## Sn₄GaDy₃ [No. 174]
r2SCAN results
r2SCAN resistivity of a square wire of width 8 nm at 300 K: 56.9 uOhm cm

## CoYGe₂ [No. 63]
r2SCAN results
shear modulus G: 45 GPa
E: 120 GPa

## Ir₆La₄O₁₉(3 0 1) [No. 197]
r2SCAN results
remark: may be polar
surface energy σ: 1.48 J/m2

## TiHfO(1 1 1) [No. 65]
r2SCAN results
electron work function: 3.32 eV

## Ga5As5H5I2BrCl2 [P3m1]
HSE06+D3 results
formation enthalpy: -0.40 eV per atom

## Al₆Ni₅O₁₄ [No. 65]
HSE06 results
calculated minimum vertical gap between the valence and conduction bands: 4.15 eV

## MgTi2O5 [Cmc21]
r2SCAN results
ρ: 3.67 g cm⁻³
energy relative to competing phases: 23 meV/atom
cohesive energy (E_coh): 6.41 eV per atom
experiment: MgTi2O5 (Cmcm): density 3.58 g/cm³

## Be₂TeSe [No. 122], bands: hse06, direction: fastest, kelvin: 300, field: 100, length: 50
ensemble Monte Carlo (on r2SCAN's valleys corrected by HSE06) results
electron drift mobility in the field direction from Monte Carlo simulation: 560 cm2/V·s

## MoW(1 3 1) [No. 65]
r2SCAN results
electron work function: 4.21 eV

## Ti₂ZrB₄C [No. 166]
phonons alone in r2SCAN, at 300 K results
electronic mean free path ℓ at T = 300 K calculated with r²SCAN: 41.5 nm

## NiThSi [No. 194]
r2SCAN results
bulk modulus B0: 128 GPa

## Cu₄GeO₄ [No. 88]
r2SCAN+U results
net magnetization: 0.00 μB/atom

## gallium niobate [No. 14]
r2SCAN results
net magnetization: 0.00 μB/atom

## Mo₂CsO₆ [No. 160], non-spin-polarized
r2SCAN+rVV10 results
calculated bandgap: 0.00 eV

## AgLi₂PO₄ [No. 31]
a calculation of effective masses (r2SCAN on HSE06's structure, without spin-orbit coupling) results
splitting between the spin-up and spin-down conduction band minima: 0.00 eV
energy separation to the next conduction band at the CBM: 2.17 eV
minimum energy spacing between the highest and second-highest valence bands near the band edge: 0.00 eV
smallest principal effective mass of holes: 1.19 m_0
hole effective mass in the heaviest direction: 9.34 m_0
depth of the highest opposite-spin valence state below the valence band maximum: 0.00 eV

## rhombohedral BFO, double counting: following, bands: pbesol, kelvin: 600, wavelength: 633
PBEsol+DMFT at 600 K with no U on the anions results
paramagnetic band gap in the DMFT optical calculation: 1.7 eV
DMFT-calculated reflectivity R at λ = 633 nm: 21 %
α_DMFT(λ = 633 nm): 0.5 per μm
photon energy at α = 5 × 10⁴ cm⁻¹ for an insulator in DMFT: 2.7 eV
DMFT solar absorptance of an insulating film 200 nm thick: 19 %

## Au₃Ir₂La [No. 191]
r2SCAN, intrinsic part, bands filled at 300 K results
intrinsic spin Hall conductivity calculated with r²SCAN: 324 ħ/e S/cm
SHC for spin along the spin-current direction (r2SCAN): 182 ħ/e S/cm

## Zn₄Si [No. 166]
r2SCAN results
formation enthalpy: 0.17 eV per atom

## Sc2MoC3 [P-3m1], (01-11) surface
r2SCAN results
surface energy σ: 0.67 J/m2

## SnPdMg(1 0 2) [No. 62]
r2SCAN results
surface energy σ: 1.00 J/m2

## In₆Hg₃P₅S₄ [No. 119]
PBEsol results
formation enthalpy: -0.21 eV per atom

## TiFeSb [F-43m], (100) surface
r2SCAN results
surface energy σ: 1.60 J/m2

## Ta₇Cu₃O₁₉(1 0 1̄) [No. 11]
r2SCAN+U results
surface energy σ: 1.17 J/m2

## Ta3NbO6F6 [Pm]
r2SCAN results
maximum local magnetic moment: 0.36 μB
volume magnetization μ0M: 0.00 T
magnitude of the spin polarization at the Fermi level: 0.00 %
ferromagnetic stabilization energy relative to the lowest competing magnetic order: -34.9 meV per magnetic atom